crystal & space group & case & theory & calculated bandgap energy [eV] \\
\hline
cubic ordered Mg$_{0.5}$Zn$_{0.5}$Co$_2$S$_4$ & F$\bar{4}$3m, no. 216 & -1% isotropic strain within the (111) plane & HSE06 hybrid DFT & 1.7 \\